Y-substituted Pbca ZrO2 (antipolar orthorhombic), Y/(all cations) = 12.5%, compensating O vacancy site fraction = 3.12%, epitaxial constraint: polar phase (001), biaxial strain +2%, orientation of lowest energy for this phase, 1 SQS, Zr28Y4O62
functional: r2SCAN+rVV10
effective coordination number of Y: 6.7
mean bond distance of Y to its bonded neighbours: 2.300 Å
effective coordination number of Zr: 6.5
mean bond distance of Zr to its bonded neighbours: 2.152 Å
effective coordination number of O: 3.4
mean bond distance of O to its bonded neighbours: 2.163 Å